Computed values

[r2SCAN+rVV10] shorted PbTiO₃-based FeCAP (P4mm phase, (001) orientation) with Al(001) electrodes, 17 cation planes thick, ending in PbO, fcc Al strained to fit the film, abrupt single-domain model, planes counted from the interface that the polarization points away from (remark: not checked against measurements): polar cation–anion offset (out of plane, cation plane no. 1) = 0.62 Å, polar cation–anion offset (out of plane, cation plane no. 2) = 0.32 Å, polar cation–anion offset (out of plane, cation plane no. 3) = 0.45 Å, polar cation–anion offset (out of plane, cation plane no. 4) = 0.33 Å, polar cation–anion offset (out of plane, cation plane no. 5) = 0.45 Å, polar cation–anion offset (out of plane, cation plane no. 6) = 0.33 Å
[rev-vdW-DF2] adsorbed CH₃CHCHC(CH₃)O on Co/Si-terminated CoSi(100): ΔZPE of adsorption = 0.01 eV, sum of net atomic Bader charges over the adsorbate = -0.71 e, work function shift on adsorption at 1 adsorbate per 1.17 nm² = -0.62 eV, upper end of the adsorbate's harmonic vibrational spectrum = 3064 cm⁻¹
[PBEsol ΔSCF on r2SCAN+rVV10 geometries] hydroxylated m-ZrO₂(-111) at a bridging OH coverage of 4.5 nm⁻², C atom (bonded to 3 H and C) of intact adsorbed EtOH, surface coverage 0.75 nm⁻² (remark: its lab check passed, but had no case like this; a bond of the surface opens): C 1s core ionization energy (relative to the vacuum level of the surface with no adsorbate, calibrated using one experimental peak) = 290.08 eV
[r2SCAN on r2SCAN+rVV10 geometries] Si substituting for Al at the 180° domain wall on (21-30) in wurtzite AlN, IDB*, kink density 1 per 2.5 cells, wall displacement via kink migration, charge +1, wall coverage one defect per 82 Å² (remark: not checked against measurements; uncorrected for its images' field, which can attract the wall): defect-to-DW binding energy (positive means attraction) = 0.093 eV, absolute energy difference between the two domains = 0.000 eV
[r2SCAN] low-density a-InGaZnO₄ (ρ = 5.53 g/cm³), Zn atom (neighbours O at 1.93, 1.94 and 2.07 Å; H at 1.76 Å; nearest metal In at 2.84 Å; 1.76 Å from the defect) at interstitial H (charge -1; as H on metal; nearest metals Zn at 1.8 Å, In at 1.9 Å, Zn at 2.5 Å, Ga at 2.8 Å and In at 3.1 Å) (remark: not checked against measurements; a learned potential made the glass; usually not the lowest form at this charge; without the cell's charged background, about 0.2 eV higher per unit of positive charge; with the core hole its sign may differ): initial-state Zn 1s core-level binding energy shift relative to the Zn average in the defect-free film = 0.09 eV, change in the atom's initial-state Zn 1s binding energy on introducing the defect = -0.46 eV
[ωB97M-V//ωB97X-D3(BJ)] gaseous W(CO)3(N2), name: tricarbonyl(dinitrogen)tungsten (remark: not checked against measurements): vertical electron affinity (VEA) = 1.56 eV, electron affinity (adiabatic) = 1.70 eV, anion vertical electron detachment energy (VEDE) = 2.23 eV
[RPBE//rev-vdW-DF2] adsorbed BC on Al/Ni-terminated NiAl(110) (remark: the same calculation in rev-vdW-DF2 missed its lab check): formation energy w.r.t. BH₃(g) + CH₄(g) + H₂(g) = 2.22 eV
[r2SCAN+rVV10] unsupported (101) thin film of I41/amd anatase TiO₂ with a thickness of 4 metal-atom layers, 2×1 surface unit cell, area 39 Å², NH₃ adsorbed on both sides, 2 on each (remark: not checked against measurements): cation interlayer relaxation Δd_1,2 vs. bulk (counted from the surface inward, top and bottom averaged) = 0.4 %, cation interlayer relaxation Δd_2,3 vs. bulk (counted from the surface inward, top and bottom averaged) = -0.4 %
[PBEsol with a finer k-mesh on r2SCAN+rVV10 geometries] shorted FeCAP made of (111)-oriented Pca21 Hf₀.₅Zr₀.₅O₂ and Ru(0001) electrodes, 6 cation planes thick, ordered alloy, hcp Ru strained to fit the film, abrupt single-domain model, polarization counted from cubic fluorite, with 1/4 O added for each outermost cation at its top interface, at the bottom electrode (remark: the same calculation in r2SCAN+rVV10 missed its lab check; includes any change in the interface's bonding): electron barrier change ΔΦn upon polarization switching (away from the electrode minus toward it) = -0.19 eV
[ωB97M-V//ωB97X-D3(BJ)] gaseous Ir(PF3)2⁺, cation of: bis(trifluorophosphine)iridium: multiplicity of the electronic ground state = 1
[PBEsol ΔSCF on r2SCAN+rVV10 geometries] CoSi₂(111) without adsorbates, its outer trilayer consisting of one Co plane between two Si planes, N atom (in C4H12NSi; bonded to 2 C and Si, and to Si of the surface) of reacted SiH3(NEt2) (split into C4H12NSi (on Co and Si) and H (on Co and Si)), surface coverage 0.91 nm⁻² (remark: its lab check passed, but had no case like this; other products may be lower): N 1s binding energy (referenced to the Fermi level, calibrated to one measured line) = 399.25 eV
[optB88-vdW//r2SCAN+rVV10] clean (110) surface of molybdenum, inhibitor layer of benzoic acid (bound by PhCOOH → C7H5O2* + ½ H2), supercell area of 1.54 nm² (remark: r2SCAN+rVV10 missed its lab check on layers' densities and losses): saturation coverage θ_sat (filled until no sites remain or further molecules gain over 2.0 eV less than the first) = 2.0 molecules per nm²
[optB88-vdW//rev-vdW-DF2] an adlayer of CH3 on W(110), 1.14 nm² cell (remark: at best metastable in rev-vdW-DF2; a forced packing, past saturation): mean energy of adsorption per adsorbed species at 14.1 nm⁻² (more negative = stronger binding, zero = unbound) = -1.19 eV
[r2SCAN+rVV10] clean (110) surface of RuAl, surface Al atom (bonded to 6 Ru and Al, and to O of the adsorbate; 0.1 Å above the adsorbate-free surface's top heavy atom; one of 2 alike) beside reacted O2 (split into 2 × O (on Al and Ru)), surface coverage 1.00 nm⁻² (remark: other products may be lower): shortest Al–Ru bond length = 2.56 Å, max. Al-Ru bond distance = 2.70 Å, d(Al–Al) = 2.86 Å, d(Al–O_ads) = 1.81 Å
[DD-PBE0] oxygen vacancy in amorphous indium–zinc oxide (In:Zn atomic ratio 2:1), model 1 (168 atoms/cell) (remark: a learned potential made the glass; not checked against measurements): Em (long-range, from the deepest site), q = +2 = 0.90 eV
[r2SCAN] amorphous InGaZnO_x (In/Ga/Zn molar ratio 4/2/3), Ga atom (bonded to 5 O; to 4 O without the defect; 3.52 Å from the defect) at an O vacancy holding two H (charge +2; as one H on metal and a hydroxyl; the missing O was bonded to 4 In; nearest metals In at 2.1 Å, In at 2.3 Å, In at 2.6 Å, In at 2.6 Å and In at 3.3 Å) (remark: not checked against measurements; a learned potential made the glass; without the cell's charged background, about 0.2 eV higher per unit of positive charge; with the core hole its sign may differ): initial-state Ga 1s core-level binding energy shift relative to the Ga average in the defect-free film = 0.16 eV, change in the atom's initial-state Ga 1s binding energy on introducing the defect = 0.11 eV
[r2SCAN] CaF₂ (#225), fluorite phase, (001)[110] shear deformation with the remaining strain components free to relax: modulus of rigidity at low strain = 35 GPa
[B2GP-PLYP-D3(BJ)//ωB97X-D3(BJ)] the gas-phase dissociative ionization e⁻ + Y(OMe)3 → Y(OMe)2 + OCH3⁺ (rearranged) + 2 e⁻ (remark: not checked against measurements): 0 K thermochemical limit for the reaction = 11.89 eV
[r2SCAN+rVV10] Pca2_1 Hf₀.₅Zr₀.₅O₂(111) ferroelectric capacitor with V(111) electrodes under short-circuit boundary conditions, 6 cation planes thick, ordered alloy, bcc V strained to fit the film, abrupt single-domain model, polarization counted from cubic fluorite, planes counted from the interface that the polarization points away from (remark: not checked against measurements; an electrode reconstructed): mean Bader charge per cation in cation plane 1 = 2.49 e, mean Bader charge per cation in cation plane 2 = 2.67 e, mean Bader charge per cation in cation plane 3 = 2.67 e, mean Bader charge per cation in cation plane 4 = 2.67 e, mean Bader charge per cation in cation plane 5 = 2.67 e, mean Bader charge per cation in cation plane 6 = 2.38 e
[rev-vdW-DF2//r2SCAN+rVV10] amorphous Al2O3 with 7.2 OH per nm², reaction O-H* + Hf(NMe2)4 → O-Hf(NMe2)3* + HNMe2 (Hf(NMe2)4 = tetrakis(dimethylamido)hafnium) at a full inhibitor layer of acetylacetone (enol) (bound by Hacac + OH* → C5H7O2* + H2O; 3.6 per nm²), 1.11 nm² cell (remark: not checked against measurements; one patch of a glass that a learned potential made; the slab has a lower form): reaction energy between isolated reactants and isolated products = 0.44 eV
[ωB97M-V/C-PCM//B3LYP-D4] aqueous-phase reaction of HF and CH3COOH with the silicon cluster model SiH(SiH₃)₂-SiH₃ that breaks the Si–Si bond, associative reaction path, 1 M etchant as a preformed complex, 3 added explicit waters (remark: this method missed its lab check): Δ‡G at 25 °C (greatest increase from the reactants or any preceding local minimum) = 136.3 kJ/mol, decadic logarithm of the Eyring–Polanyi rate per bond in s⁻¹ at 25 °C with the pre-formed etchant complex at 1 mol dm⁻³ = -11.1
[r2SCAN+rVV10//rev-vdW-DF2] Ti(CH₃CH(CH₃)O) on the Si/Ti-terminated Ti₅Si₃(0001) surface (remark: the same calculation in rev-vdW-DF2 missed its lab check; run without spin, with rev-vdW-DF2's change with spin added; the program warned about an electronic state): formation energy ΔEf with respect to solid titanium and gaseous CH₄, H₂O and H₂ = -0.11 eV
[rev-vdW-DF2] Ir(cyclo[C(CHCH₃)CHCHCHCH])(chd)* → Ir(chd)* + cyclo[C(CHCH₃)CHCHCHCH]* on Ir(111), chd: 1,3-cyclohexadiene: Ir-C separation at the saddle point for the dissociating bond = 2.58 Å, TS imaginary mode frequency with a frozen slab (absolute value) = 188 cm⁻¹, net Bader charge on the adsorbate in the activated complex = 0.05 e, ZPE correction to the forward barrier = 0.00 eV
[DD-r2SCAN] AlN, substitutional iron on the aluminum site (Fe_Al), most favourable atomic arrangement for each defect charge (remark: not checked against measurements): relaxation volume (charge state -1, electron reservoir at the VBM) = 5.3 Å^3, trace of the relaxation volume tensor for q = -1, EF at the CBM = -1.7 Å^3, biaxial strain coefficient of the formation energy ((001) plane, tensile strain positive) in charge state -1, Fermi energy at the valence-band maximum = -222 meV/%, formation energy strain slope, uniaxial tension ∥ [100], q = -1, EF − E_VBM = 0 = -79 meV/%